Simulation summary

Formula & Symmetry & Functional & Minimum interatomic distance excluding H atoms [Å] \\
\hline
ordered Sn0.25Si0.75 & C2/m & r²SCAN & 2.350 \\
ordered Ge0.25Si0.75 & C2/m & GGA-PBEsol & 2.351 \\
ordered Sn0.5Ge0.25Si0.25 & C2/m & GGA-PBE & 2.456 \\
ordered Si0.5Ge0.5 & C2/m & GGA-PBE & 2.368 \\
SnGe4 & C2/m & GGA-PBE & 2.500 \\
SnGeSi & C2/m & GGA-PBEsol & 2.351 \\
Ge4Si & C2/m & DFT-LDA & 2.386 \\